First-principles data

Calculations on Y replacing Rh (YRh) in cubic Rh3Ti (Pm-3m) (1/24 substitution) with DFT (LDA) yield a near-Fermi-level density of states (DOS, window half-width ≈ 0.4 eV) of 0.871 states/eV per atom.

Calculations on the (110) surface of Zr2TaFe (P4mm) (6.6 Å film) with DFT-HSE06 (remark: doubtful) yield a vacuum work function of 4.0 eV.